First-principles data

| Formula | Symmetry | lab value | Functional | Incompressibility [GPa] |
|---|---|---|---|---|
| TaN | P-6m2 | TaN (phase not stated): bulk modulus 288 GPa | PBEsol | 364 |
| Ta2MoFe6 | P63mc | - | r²SCAN | 193 |
| NbSe$_{4}$ | No. 124 | - | r²SCAN | 56 |
| CaB$_{4}$ | No. 127 | - | r²SCAN | 149 |
| Cu$_{2}$CrO$_{5}$ | No. 15 | - | r²SCAN+U | 100 |
| As2Se3 | Pbcn | As2Se3 (amorphous): bulk modulus 14 GPa | r²SCAN | 10 |
| delafossite CuFeO2 | R-3m | bulk modulus 156 GPa (delafossite, powder, 3rd-order Birch-Murnaghan fit, high-pressure XRD) | r²SCAN+U | 161 |
| ScVSi$_{4}$ | No. 38 | - | r²SCAN | 118 |
| K$_{3}$Tc$_{2}$O$_{4}$F$_{3}$ | No. 139 | - | r²SCAN | 97 |
| CsSrI3 | Pnma | - | r²SCAN | 16 |
| LiBa$_{3}$Sc$_{2}$InAs$_{2}$O$_{5}$ | No. 119 | - | r²SCAN | 78 |
| Sc$_{2}$MoFe$_{3}$ | No. 194 | - | r²SCAN | 117 |
| Co$_{6}$Ni$_{4}$Pd$_{3}$Cu$_{11}$ | No. 139 | - | r²SCAN | 187 |
| Fe$_{2}$TcO$_{5}$ | No. 165 | - | r²SCAN+U | 227 |
| LaPtSb | No. 216 | - | r²SCAN | 92 |
| Ti$_{3}$Tc$_{2}$O$_{10}$ | No. 109 | - | r²SCAN+U | 241 |
| Li$_{6}$Ca$_{14}$P$_{6}$SI$_{14}$ | No. 147 | - | r²SCAN | 30 |
| AlN | No. 225 | bulk modulus 221 GPa (rocksalt) | PBEsol | 263 |
| Cs$_{2}$SiSb$_{2}$ | No. 72 | - | r²SCAN | 15 |
| CuB2O4 (copper(II) metaborate) | C2/c | - | r²SCAN+U | 213 |
| Sc2RuCd | Fm-3m | - | r²SCAN+rVV10 | 116 |
| LiTlBr$_{4}$ | No. 82 | - | r²SCAN+rVV10 | 12 |
| Na$_{9}$Li$_{4}$Fe$_{3}$Zr$_{3}$Ti$_{5}$O$_{27}$ | No. 143 | - | r²SCAN | 105 |
| ScV$_{4}$Pt$_{5}$ | No. 83 | - | PBEsol | 235 |
| Zr5Co3C | P4/mmm | - | r²SCAN | 140 |
| K2MoCrAs2 | P-6 | - | r²SCAN | 19 |
| Ru$_{3}$B$_{4}$ | No. 194 | - | r²SCAN | 318 |
| KTeF$_{5}$ | No. 57 | - | r²SCAN+rVV10 | 18 |
| Ruddlesden-Popper Ba$_{2}$ZrO$_{4}$ | No. 139 | - | r²SCAN | 117 |
| NiIr | P4/mmm | - | r²SCAN | 283 |
| Mn$_{6}$ZnGeN$_{2}$ | No. 59 | - | r²SCAN | 94 |
| TiWFe$_{3}$Be | No. 186 | - | PBEsol | 233 |